DFT results

Calculations on ordered SiSbTe0.5S2.5 in P1 with rev-vdW-DF2 yield an energy at which optical absorption first reaches 10 per micrometre of 1.686 eV, a reflectivity at 589 nm of 44.40 %, a refractive index n (λ = 589 nm) of 4.605, an absorption index k at 589 nm of 1.308, a refractive index n (λ = 193 nm) of 1.726 and an absorption index k at 193 nm of 1.950.

With DD-RSH-CAM, we obtain for Be8SeO7 in P3m1 an energy at which optical absorption first reaches 10 per micrometre of 8.536 eV, a reflectivity at 589 nm of 7.825 %, a refractive index n (λ = 589 nm) of 1.777, an absorption index k at 589 nm of 0.000, a refractive index n (λ = 193 nm) of 1.960 and an absorption index k at 193 nm of 0.000.

Calculations on magnesium telluride (MgTe) in Fm-3m with PBEsol yield an energy at which optical absorption first reaches 10 per micrometre of 2.453 eV, a reflectivity at 589 nm of 33.42 %, a refractive index n (λ = 589 nm) of 3.740, an absorption index k at 589 nm of 0.030, a refractive index n (λ = 193 nm) of 1.241 and an absorption index k at 193 nm of 2.752.

With PBEsol, we obtain for La3LuW6O24 in P1 an energy at which optical absorption first reaches 10 per micrometre of 4.015 eV, a reflectivity at 589 nm of 15.63 %, a refractive index n (λ = 589 nm) of 2.308, an absorption index k at 589 nm of 0.000, a refractive index n (λ = 193 nm) of 2.095 and an absorption index k at 193 nm of 1.025.

Calculations on Sc2NbVO8 in Amm2 with GAM yield an energy at which optical absorption first reaches 10 per micrometre of 3.564 eV, a reflectivity at 589 nm of 15.77 %, a refractive index n (λ = 589 nm) of 2.318, an absorption index k at 589 nm of 0.000, a refractive index n (λ = 193 nm) of 2.115 and an absorption index k at 193 nm of 1.332.

Calculations on RbAlS2 in C2/c with r2SCAN yield an energy at which optical absorption first reaches 10 per micrometre of 5.050 eV, a reflectivity at 589 nm of 10.74 %, a refractive index n (λ = 589 nm) of 1.975, an absorption index k at 589 nm of 0.000, a refractive index n (λ = 193 nm) of 2.732 and an absorption index k at 193 nm of 1.051.

Calculations on MgGa2GeN4 in Amm2 with r2SCAN yield an energy at which optical absorption first reaches 10 per micrometre of 3.697 eV, a reflectivity at 589 nm of 17.04 %, a refractive index n (λ = 589 nm) of 2.397, an absorption index k at 589 nm of 0.132, a refractive index n (λ = 193 nm) of 2.865 and an absorption index k at 193 nm of 1.029.

Calculations on MgCdHf2Ti2O10 in Cm with r2SCAN yield an energy at which optical absorption first reaches 10 per micrometre of 3.890 eV, a reflectivity at 589 nm of 13.57 %, a refractive index n (λ = 589 nm) of 2.167, an absorption index k at 589 nm of 0.000, a refractive index n (λ = 193 nm) of 2.481 and an absorption index k at 193 nm of 0.927.

Calculations on Cd2Zn4S3Se3 in Cm with r2SCAN yield an energy at which optical absorption first reaches 10 per micrometre of 3.247 eV, a reflectivity at 589 nm of 21.64 %, a refractive index n (λ = 589 nm) of 2.732, an absorption index k at 589 nm of 0.130, a refractive index n (λ = 193 nm) of 2.421 and an absorption index k at 193 nm of 2.188.

With PBEsol, we obtain for zinc germanate (Zn2GeO4) in I-42d an energy at which optical absorption first reaches 10 per micrometre of 3.392 eV, a reflectivity at 589 nm of 14.33 %, a refractive index n (λ = 589 nm) of 2.195, an absorption index k at 589 nm of 0.202, a refractive index n (λ = 193 nm) of 2.062 and an absorption index k at 193 nm of 0.483. As measured, Zn2GeO4 (R-3) has a refractive index of 1.769 (at 589 nm, middle principal value).

With HSE06, we obtain for Ca3SbBr3 in Pm-3m an energy at which optical absorption first reaches 10 per micrometre of 2.884 eV, a reflectivity at 589 nm of 15.81 %, a refractive index n (λ = 589 nm) of 2.320, an absorption index k at 589 nm of 0.000, a refractive index n (λ = 193 nm) of 1.735 and an absorption index k at 193 nm of 0.993.

Calculations on Hg2MgBe2Se3Te2 in Cm with r2SCAN yield an energy at which optical absorption first reaches 10 per micrometre of 2.320 eV, a reflectivity at 589 nm of 28.10 %, a refractive index n (λ = 589 nm) of 3.224, an absorption index k at 589 nm of 0.303, a refractive index n (λ = 193 nm) of 2.043 and an absorption index k at 193 nm of 2.137.